First-principles data

formula  symmetry  method  result
cubic SSe3Sr4  Pm-3m  PET-OMat-S+D3(BJ) (machine-learned potential)  shear modulus (Hill average) 30.24 GPa; Young's modulus (Hill average) 74.47 GPa; highest zone-centre vibration of the computed cell 169.7 cm⁻¹; energy of mixing from SrSe and SrS in the Fm-3m structure 10.68 meV/atom; Poisson's ratio (Hill average) 0.231; longitudinal speed of sound in a polycrystal 4.442 km/s
orthorhombic Ag2Cu2OS  Cmm2  MACE-MPA-0 (machine-learned potential)  shear modulus (Hill average) 4.09 GPa; Young's modulus (Hill average) 12.00 GPa; highest zone-centre vibration of the computed cell 512.6 cm⁻¹; Poisson's ratio (Hill average) 0.467; longitudinal speed of sound in a polycrystal 3.432 km/s; transverse speed of sound in a polycrystal 0.856 km/s
trigonal CdHgSeTe  P3m1  DFT (LDA)  shear modulus (Hill average) 14.11 GPa; Young's modulus (Hill average) 38.74 GPa; elastic constant C11 70.11 GPa; elastic constant C12 43.34 GPa; elastic constant C13 36.29 GPa; elastic constant C33 84.16 GPa
SnCSi10  C222  GFN1-xTB (tight binding)  shear modulus (Hill average) 48.85 GPa; Young's modulus (Hill average) 125.7 GPa; highest zone-centre vibration of the computed cell 529.6 cm⁻¹; energy of mixing from CSi5 and SnSi5 in the I-4m2 structure -32.12 meV/atom; Poisson's ratio (Hill average) 0.287; Vickers hardness (empirical estimate) 7.376 GPa
cubic Al4As3Sb  P-43m  PET-OMAD-S (machine-learned potential)  shear modulus (Hill average) 34.12 GPa; Young's modulus (Hill average) 86.52 GPa; highest zone-centre vibration of the computed cell 375.8 cm⁻¹; energy of mixing from AlSb and AlAs in the F-43m structure 21.96 meV/atom
cubic Ir3Ni  Pm-3m  MACE-MPA-0 (machine-learned potential)  shear modulus (Hill average) 165.2 GPa; Young's modulus (Hill average) 426.7 GPa; highest zone-centre vibration of the computed cell 189.3 cm⁻¹; energy of mixing from Ir and Ni in the Fm-3m structure 74.67 meV/atom; Poisson's ratio (Hill average) 0.292; longitudinal speed of sound in a polycrystal 5.420 km/s
rhombohedral Al4HgNi  R-3m  MACE-MPA-0 (machine-learned potential)  shear modulus (Hill average) 37.09 GPa; Young's modulus (Hill average) 96.68 GPa; elastic constant C11 137.2 GPa; elastic constant C12 57.79 GPa; elastic constant C13 54.68 GPa; elastic constant C33 129.0 GPa
Na2TaNbO6  R3  DFT-PBE  shear modulus (Hill average) 38.32 GPa; Young's modulus (Hill average) 98.81 GPa; highest zone-centre vibration of the computed cell 766.4 cm⁻¹; energy of mixing from NaNbO3 and NaTaO3 in the R-3 structure 1.280 meV/atom; Poisson's ratio (Hill average) 0.289; longitudinal speed of sound in a polycrystal 4.992 km/s